Within rVV10, ordered Ga₀.₈₇₅Al₀.₁₂₅Te₀.₃₇₅Se₀.₆₂₅ (space group P3m1, #156) is found to have a formation energy of -0.47 eV/atom.

A F dopant on an O site (FO) (next to 1 Ni and 3 Sc) in NiSc₄CaO₈ (space group R3m, #160) (1 in every 16 substituted) was studied in vdW-DF-cx, where its net spin moment of the cell equals 3 μB and its largest spin moment on one atom equals 1.501 μB.

Within HSE06 hybrid DFT, the (001) surface of VOF (space group P41212) (4.6 Å film) is found to have a net magnetic moment of 0.67 μB/atom.

Within HSE06 hybrid DFT, In substituting for Nb in a sheet of NbOBr2 (1 in 8) is found to have a lattice constant a of 3.870 Å, a lattice constant b of 7.174 Å, a height between the outermost atoms of 4.197 Å, a mean distance from the doped site to its 2 nearest neighbours of 2.086 Å and a change in area per atom of 1.613 %.

Within sX-LDA, the (100) surface of Bi3SbS6 (space group Cmc21) (10.9 Å film) (remark: doubtful: the cells may differ in a second way, such as a distortion that only some of them made, so their differences needn't come from the stated change) is found to have a theoretical smallest direct gap of 2.000 eV.

A Bi dopant on a Zn site (BiZn) in stannite CZGeS (1 in every 4 substituted) was studied in r²SCAN+SOC (remark: doubtful: it includes the strain energy of another functional's geometry), where its substitution energy equals 3.48 eV.

A Zr dopant on a Pt site (ZrPt) in orthorhombic platinum monosilicide (Zr doping level: 25%) was studied in TM, where its density of states within about 0.4 eV of the Fermi level equals 0.476 states/eV per atom.

the (10-10) BiSn₃Te₄ surface (space group R-3m, #166) (t_film = 6.6 Å) was studied in HSE06 hybrid DFT, where its density of states within about 0.2 eV of the Fermi level equals 0.208 states/eV per atom.